compound; system; method; remark; result
H-terminated Si(110); "reaction Ga(CH3)3(g) + H* → Ga(CH3)2* + CH4(g) (exchange with a surface group; the two bonds swap partners) at a surface Si atom, simulation cell of area 1.25 nm²"; HSE06-D3(BJ)//r2SCAN+rVV10; not checked against measurements; "activation energy from the adsorbed state 1.30 eV; ΔE‡ relative to separated reactants 0.79 eV; E_a,rev (from adsorbed products) 1.89 eV; overall kinetic barrier (largest E_later − E_earlier over all pairs of states, counting desorption) 1.30 eV"
α-cristobalite SiO2(101) with 4.9 NH2 per nm²; reaction N-H* + Hf(NEtMe)4 → N-Hf(NEtMe)3* + HNEtMe (first ligand exchange), 1.63 nm² cell; HSE06-D3(BJ)//r2SCAN+rVV10; "r2SCAN+rVV10 missed its lab check on barriers; the surface is metastable, as it has a lower form"; "activation energy from the adsorbed state 0.62 eV; apparent activation energy (TS relative to the separated reactants) -0.41 eV; activation energy of the reverse reaction starting from the adsorbed products 0.54 eV; overall kinetic barrier for reaction and desorption (largest cumulative climb between any state and a later one) 0.62 eV"
clean (001)-oriented Si0.5Ge0.5 surface with a 2×1 surface unit cell; reaction BH3(g) → BH2* + H* (dissociative adsorption) at the two atoms of one dimer (bare Si and bare Si), surface supercell of 2.46 nm²; HSE06-D3(BJ)//r2SCAN+rVV10; "r2SCAN+rVV10 missed its lab check on barriers; one random arrangement of the alloy"; "activation energy from the adsorbed state 0.10 eV; apparent activation energy (TS relative to the separated reactants) -2.01 eV; barrier for the reverse reaction 0.01 eV"
beta-Si3N4 (0001) surface, 6.0 NH2/nm² + 6.0 NH/nm²; "reaction N-HfCl3* + N2H4 → N-HfCl2(NHNH2)* + HCl (co-reactant's ligand exchange; following N-H* + HfCl4 → N-HfCl3* + HCl; the grafted Hf is bonded to one N and three NH2 of the surface), surface supercell of 1.50 nm²"; r2SCAN+rVV10; "this method missed its lab check on barriers; a higher saddle may lie on the way"; "barrier height with respect to an intermediate 1.21 eV; apparent activation energy (TS relative to the separated reactants) 0.45 eV; reverse barrier from an intermediate 1.14 eV; overall kinetic barrier for reaction and desorption (largest cumulative climb between any state and a later one) 1.68 eV"